Computed values

compound, symmetry, case, theory, result
RbLi2Au2Sb2, "R-3m, No. 166", Mössbauer signal from 121Sb nuclei, r²SCAN+rVV10, isomer shift against InSb (Sb) 0.52 mm/s; quadrupole coupling (Sb) 11.05 mm/s; field gradient Vzz (Sb) -25.2 ×10²¹ V/m²; field gradient's asymmetry (Sb) 0.00
YFe4Sb12, "Im-3, No. 204", Mössbauer signal from 121Sb nuclei, r²SCAN, isomer shift against InSb (Sb) -0.66 mm/s; quadrupole coupling (Sb) 7.77 mm/s; field gradient Vzz (Sb) -17.7 ×10²¹ V/m²; field gradient's asymmetry (Sb) 0.46
CaLa2Sb2, "P4/mbm, No. 127", Mössbauer signal from 121Sb nuclei, r²SCAN+rVV10, isomer shift against InSb (Sb) 1.33 mm/s; quadrupole coupling (Sb) -0.69 mm/s; field gradient Vzz (Sb) 1.57 ×10²¹ V/m²; field gradient's asymmetry (Sb) 0.48
Rb3ScSb2Te6, "C2/m, No. 12", Mössbauer signal from 121Sb nuclei, r²SCAN+rVV10, isomer shift against InSb (Sb) -7.09 mm/s; quadrupole coupling (Sb) 0.33 mm/s; field gradient Vzz (Sb) -0.75 ×10²¹ V/m²; field gradient's asymmetry (Sb) 0.09
CaNiSb, "I41md, No. 109", Mössbauer signal from 121Sb nuclei, r²SCAN, isomer shift against InSb (Sb) 1.81 mm/s; quadrupole coupling (Sb) -2.85 mm/s; field gradient Vzz (Sb) 6.50 ×10²¹ V/m²; field gradient's asymmetry (Sb) 0.03
Sc12Ni5Sb, "Immm, No. 71", Mössbauer signal from 121Sb nuclei, r²SCAN, isomer shift against InSb (Sb) 1.97 mm/s; quadrupole coupling (Sb) -2.38 mm/s; field gradient Vzz (Sb) 5.42 ×10²¹ V/m²; field gradient's asymmetry (Sb) 0.13
BaCu4SbAs2, P4/mmm, 121Sb Mössbauer spectrum, r²SCAN, isomer shift against InSb (Sb) 0.71 mm/s; quadrupole coupling (Sb) -0.18 mm/s
La5Pb3Sb, "P63/mcm, No. 193", Mössbauer signal from 121Sb nuclei, r²SCAN, isomer shift against InSb (Sb) 0.76 mm/s; quadrupole coupling (Sb) -2.73 mm/s; field gradient Vzz (Sb) 6.22 ×10²¹ V/m²; field gradient's asymmetry (Sb) 0.00
IrSbXeF12, "Cc, No. 9", Mössbauer signal from 121Sb nuclei, r²SCAN+rVV10, isomer shift against InSb (Sb) 9.59 mm/s; quadrupole coupling (Sb) -5.98 mm/s; field gradient Vzz (Sb) 13.6 ×10²¹ V/m²; field gradient's asymmetry (Sb) 0.08
Na2LiSbCl6, R3, 121Sb Mössbauer spectrum, r²SCAN+rVV10, isomer shift against InSb (Sb) -10.87 mm/s; quadrupole coupling (Sb) 0.03 mm/s; field gradient Vzz (Sb) -0.074 ×10²¹ V/m²; field gradient's asymmetry (Sb) 0.00
LiGe3SbTe5, "R3m, No. 160", Mössbauer signal from 121Sb nuclei, r²SCAN+rVV10, isomer shift against InSb (Sb) -6.60 mm/s; quadrupole coupling (Sb) -1.43 mm/s; field gradient Vzz (Sb) 3.25 ×10²¹ V/m²; field gradient's asymmetry (Sb) 0.00
ordered Y3SbTe1.5S0.5, "C2/m, No. 12", Mössbauer signal from 121Sb nuclei, r²SCAN+rVV10, isomer shift against InSb (Sb) 1.68 mm/s; quadrupole coupling (Sb) -0.92 mm/s; field gradient Vzz (Sb) 2.11 ×10²¹ V/m²; field gradient's asymmetry (Sb) 0.80
ScZrSb, "I4/mmm, No. 139", Mössbauer signal from 121Sb nuclei, r²SCAN, isomer shift against InSb (Sb) 2.12 mm/s; quadrupole coupling (Sb) 0.20 mm/s; field gradient Vzz (Sb) -0.46 ×10²¹ V/m²; field gradient's asymmetry (Sb) 0.00
BaPtSb, "P-6m2, No. 187", Mössbauer signal from 121Sb nuclei, r²SCAN+rVV10, isomer shift against InSb (Sb) 1.42 mm/s; quadrupole coupling (Sb) 6.16 mm/s; field gradient Vzz (Sb) -14.0 ×10²¹ V/m²; field gradient's asymmetry (Sb) 0.00
Ag3SbCl8, "C222, No. 21", Mössbauer signal from 121Sb nuclei, r²SCAN+rVV10, isomer shift against InSb (Sb) 3.89 mm/s; quadrupole coupling (Sb) 2.48 mm/s; field gradient Vzz (Sb) -5.66 ×10²¹ V/m²; field gradient's asymmetry (Sb) 0.05
NaSbP2S6, "P21, No. 4", Mössbauer signal from 121Sb nuclei, r²SCAN, isomer shift against InSb (Sb) -6.46 mm/s; quadrupole coupling (Sb) 7.98 mm/s; field gradient Vzz (Sb) -18.2 ×10²¹ V/m²; field gradient's asymmetry (Sb) 0.10
TaSnSb, Fddd, 121Sb Mössbauer spectrum, r²SCAN, isomer shift against InSb (Sb) 0.18 mm/s; quadrupole coupling (Sb) 5.71 mm/s; field gradient Vzz (Sb) -13.0 ×10²¹ V/m²; field gradient's asymmetry (Sb) 0.96
Li4AlSbO6, C2, 121Sb Mössbauer spectrum, r²SCAN, isomer shift against InSb (Sb) 8.13 mm/s; quadrupole coupling (Sb) -1.28 mm/s; field gradient Vzz (Sb) 2.91 ×10²¹ V/m²; field gradient's asymmetry (Sb) 0.72
SbN2Te2, "C2/m, No. 12", Mössbauer signal from 121Sb nuclei, r²SCAN+rVV10, isomer shift against InSb (Sb) -3.38 mm/s; quadrupole coupling (Sb) -1.71 mm/s; field gradient Vzz (Sb) 3.91 ×10²¹ V/m²; field gradient's asymmetry (Sb) 0.01
Sc4BiSbTe2, P2/m, 121Sb Mössbauer spectrum, r²SCAN+rVV10, isomer shift against InSb (Sb) 1.60 mm/s; quadrupole coupling (Sb) -0.25 mm/s; field gradient Vzz (Sb) 0.58 ×10²¹ V/m²; field gradient's asymmetry (Sb) 0.10
Cd2MnSbO6, "C2/m, No. 12", Mössbauer signal from 121Sb nuclei, r²SCAN, isomer shift against InSb (Sb) 7.78 mm/s; quadrupole coupling (Sb) 5.25 mm/s; field gradient Vzz (Sb) -12.0 ×10²¹ V/m²; field gradient's asymmetry (Sb) 0.05
Ga2Al2Sb2O9, Pbam, 121Sb Mössbauer spectrum, r²SCAN, isomer shift against InSb (Sb) -4.51 mm/s; quadrupole coupling (Sb) 16.32 mm/s; field gradient Vzz (Sb) -37.2 ×10²¹ V/m²; field gradient's asymmetry (Sb) 0.05
Ba4BiSbN, "I4mm, No. 107", Mössbauer signal from 121Sb nuclei, r²SCAN+rVV10, isomer shift against InSb (Sb) 1.08 mm/s; quadrupole coupling (Sb) 1.86 mm/s; field gradient Vzz (Sb) -4.24 ×10²¹ V/m²; field gradient's asymmetry (Sb) 0.00
ZnSbF5, "C2/c, No. 15", Mössbauer signal from 121Sb nuclei, r²SCAN, isomer shift against InSb (Sb) -7.35 mm/s; quadrupole coupling (Sb) 11.02 mm/s; field gradient Vzz (Sb) -25.1 ×10²¹ V/m²; field gradient's asymmetry (Sb) 0.54
Nb5GaSb2, "I4/mcm, No. 140", Mössbauer signal from 121Sb nuclei, r²SCAN, isomer shift against InSb (Sb) 2.69 mm/s; quadrupole coupling (Sb) -6.17 mm/s; field gradient Vzz (Sb) 14.1 ×10²¹ V/m²; field gradient's asymmetry (Sb) 0.35
Ge4SbTe5, "Immm, No. 71", Mössbauer signal from 121Sb nuclei, r²SCAN+rVV10, isomer shift against InSb (Sb) -4.87 mm/s; quadrupole coupling (Sb) 3.67 mm/s; field gradient Vzz (Sb) -8.37 ×10²¹ V/m²; field gradient's asymmetry (Sb) 0.45
Sb2I2F11, "C2, No. 5", Mössbauer signal from 121Sb nuclei, r²SCAN+rVV10, isomer shift against InSb (Sb) 9.55 mm/s; quadrupole coupling (Sb) -8.07 mm/s; field gradient Vzz (Sb) 18.4 ×10²¹ V/m²; field gradient's asymmetry (Sb) 0.05
InSbS3, "Pnma, No. 62", Mössbauer signal from 121Sb nuclei, r²SCAN+rVV10, isomer shift against InSb (Sb) -5.91 mm/s; quadrupole coupling (Sb) 9.10 mm/s; field gradient Vzz (Sb) -20.7 ×10²¹ V/m²; field gradient's asymmetry (Sb) 0.19
PaSbH2, "R-3m, No. 166", Mössbauer signal from 121Sb nuclei, r²SCAN, isomer shift against InSb (Sb) 0.53 mm/s; quadrupole coupling (Sb) 0.17 mm/s; field gradient Vzz (Sb) -0.38 ×10²¹ V/m²; field gradient's asymmetry (Sb) 0.00
Ba3Au2Sb2, "C2/m, No. 12", Mössbauer signal from 121Sb nuclei, r²SCAN+rVV10, isomer shift against InSb (Sb) 0.13 mm/s; quadrupole coupling (Sb) -14.56 mm/s; field gradient Vzz (Sb) 33.2 ×10²¹ V/m²; field gradient's asymmetry (Sb) 0.57
BiSnSbO6, "P-31c, No. 163", Mössbauer signal from 121Sb nuclei, r²SCAN, isomer shift against InSb (Sb) 7.87 mm/s; quadrupole coupling (Sb) -1.89 mm/s; field gradient Vzz (Sb) 4.31 ×10²¹ V/m²; field gradient's asymmetry (Sb) 0.00
Fe4GaSb12, Im-3, 121Sb Mössbauer spectrum, r²SCAN, isomer shift against InSb (Sb) -0.84 mm/s; quadrupole coupling (Sb) 8.38 mm/s; field gradient Vzz (Sb) -19.1 ×10²¹ V/m²; field gradient's asymmetry (Sb) 0.65